{"formula": "tetragonal W4Mo5(110)", "sg": "I4/mmm", "case": "20.0 Å film", "xc": "r2SCAN", "average nearest-neighbor distance [Å]": 2.702, "geometric slab thickness excluding atomic radii [Å]": 17.72, "shortest nearest-neighbor distance [Å]": 2.658}
{"formula": "monoclinic MgMoF6", "sg": "C2/m", "case": "atomically thin sheet, 2 layers", "xc": "HSE06+D3", "average nearest-neighbor distance [Å]": 1.959, "thickness t measured between outermost atomic centres [Å]": 6.745, "average interlayer spacing [Å]": 4.312}
{"formula": "tetragonal BeZn3Te4(100)", "sg": "I-42m", "case": "14.9 Å film", "xc": "HSE06", "average nearest-neighbor distance [Å]": 2.496, "geometric slab thickness excluding atomic radii [Å]": 15.57, "shortest nearest-neighbor distance [Å]": 2.374}
{"formula": "NpI3", "sg": "Cmcm", "case": "sheet, 3 layers", "xc": "rVV10", "average nearest-neighbor distance [Å]": 3.217, "thickness t measured between outermost atomic centres [Å]": 18.98, "average interlayer spacing [Å]": 7.014}
{"formula": "rhombohedral PtPdAgB(11-20)", "sg": "R3m", "case": "9.2 Å film", "xc": "r2SCAN", "average nearest-neighbor distance [Å]": 2.238, "geometric slab thickness excluding atomic radii [Å]": 7.751, "shortest nearest-neighbor distance [Å]": 1.991}
{"formula": "trigonal CaPdSeO6(11-20)", "sg": "P312", "case": "7.5 Å film", "xc": "HSE06", "average nearest-neighbor distance [Å]": 1.823, "geometric slab thickness excluding atomic radii [Å]": 6.965, "shortest nearest-neighbor distance [Å]": 1.639}
{"formula": "tetragonal Au2AgZn(110)", "sg": "P4/mmm", "case": "8.5 Å film", "xc": "r2SCAN", "average nearest-neighbor distance [Å]": 2.688, "geometric slab thickness excluding atomic radii [Å]": 6.708, "shortest nearest-neighbor distance [Å]": 2.622}
{"formula": "BaAg2GaGe", "sg": "P4/nmm", "case": "(100) surface, 9.1 Å film", "xc": "r2SCAN", "average nearest-neighbor distance [Å]": 2.793, "geometric slab thickness excluding atomic radii [Å]": 7.041, "shortest nearest-neighbor distance [Å]": 2.577}
{"formula": "HfZr2Cr2N5", "sg": "C2/m", "case": "(001) surface, 9.8 Å film", "xc": "PBEsol", "average nearest-neighbor distance [Å]": 2.056, "geometric slab thickness excluding atomic radii [Å]": 8.762, "shortest nearest-neighbor distance [Å]": 1.982}
{"formula": "monoclinic Cd3HgS3Se(010)", "sg": "Cm", "case": "10.4 Å film", "xc": "HSE06", "average nearest-neighbor distance [Å]": 2.517, "geometric slab thickness excluding atomic radii [Å]": 9.006, "shortest nearest-neighbor distance [Å]": 2.439}
{"formula": "In2Au2Sn", "sg": "P21/m", "case": "(010) surface, 9.4 Å film", "xc": "r2SCAN", "average nearest-neighbor distance [Å]": 2.782, "geometric slab thickness excluding atomic radii [Å]": 7.600, "shortest nearest-neighbor distance [Å]": 2.712}
{"formula": "tetragonal ZrTaIr2(110)", "sg": "P4/mmm", "case": "10.5 Å film", "xc": "r2SCAN", "average nearest-neighbor distance [Å]": 2.764, "geometric slab thickness excluding atomic radii [Å]": 9.218, "shortest nearest-neighbor distance [Å]": 2.696}
{"formula": "trigonal FeCo5(10-10)", "sg": "P-3m1", "case": "13.6 Å film", "xc": "PBEsol", "average nearest-neighbor distance [Å]": 2.396, "geometric slab thickness excluding atomic radii [Å]": 11.47, "shortest nearest-neighbor distance [Å]": 2.389}
{"formula": "Ba4CaF10", "sg": "I4/m", "case": "(100) surface, 9.5 Å film", "xc": "HSE06", "average nearest-neighbor distance [Å]": 2.422, "geometric slab thickness excluding atomic radii [Å]": 8.357, "shortest nearest-neighbor distance [Å]": 2.208}
{"formula": "monoclinic CuHgO2(010)", "sg": "C2/m", "case": "7.5 Å film", "xc": "PBEsol", "average nearest-neighbor distance [Å]": 1.910, "geometric slab thickness excluding atomic radii [Å]": 5.649, "shortest nearest-neighbor distance [Å]": 1.841}
{"formula": "HfZr2Ru3", "sg": "P-3m1", "case": "(10-10) surface, 11.8 Å film", "xc": "r2SCAN", "average nearest-neighbor distance [Å]": 2.689, "geometric slab thickness excluding atomic radii [Å]": 10.46, "shortest nearest-neighbor distance [Å]": 2.589}
{"formula": "orthorhombic In3Ga2AsSb4(100)", "sg": "Imm2", "case": "8.9 Å film", "xc": "r2SCAN", "average nearest-neighbor distance [Å]": 2.683, "geometric slab thickness excluding atomic radii [Å]": 7.463, "shortest nearest-neighbor distance [Å]": 2.613}
{"formula": "cubic TiRuRhIn(110)", "sg": "F-43m", "case": "6.6 Å film", "xc": "r2SCAN", "average nearest-neighbor distance [Å]": 2.595, "geometric slab thickness excluding atomic radii [Å]": 5.199, "shortest nearest-neighbor distance [Å]": 2.546}
{"formula": "TiAl3-type TaNi3(100)", "case": "7.2 Å film", "xc": "r2SCAN", "average nearest-neighbor distance [Å]": 2.479, "geometric slab thickness excluding atomic radii [Å]": 5.409, "shortest nearest-neighbor distance [Å]": 2.462}
{"formula": "tetragonal La4Y4Sc(100)", "sg": "I4/mmm", "case": "10.6 Å film", "xc": "PBEsol", "average nearest-neighbor distance [Å]": 3.426, "geometric slab thickness excluding atomic radii [Å]": 8.807, "shortest nearest-neighbor distance [Å]": 3.341}
{"formula": "orthorhombic In3NP2(110)", "sg": "Cmc21", "case": "11.5 Å film", "xc": "r2SCAN", "average nearest-neighbor distance [Å]": 2.263, "geometric slab thickness excluding atomic radii [Å]": 10.77, "shortest nearest-neighbor distance [Å]": 2.044}
{"formula": "rhombohedral ordered YTe0.5S0.5(11-20)", "sg": "R3m", "case": "7.9 Å film", "xc": "r2SCAN", "average nearest-neighbor distance [Å]": 2.759, "geometric slab thickness excluding atomic radii [Å]": 6.628, "shortest nearest-neighbor distance [Å]": 2.624}
{"formula": "tetragonal Nb4NiP(101)", "sg": "P4/mcc", "case": "5.8 Å film", "xc": "r2SCAN", "average nearest-neighbor distance [Å]": 2.498, "geometric slab thickness excluding atomic radii [Å]": 4.445, "shortest nearest-neighbor distance [Å]": 2.391}
{"formula": "tetragonal TmAu2(001)", "sg": "I4/mmm", "case": "9.0 Å film", "xc": "PBEsol", "average nearest-neighbor distance [Å]": 2.954, "geometric slab thickness excluding atomic radii [Å]": 7.469, "shortest nearest-neighbor distance [Å]": 2.935}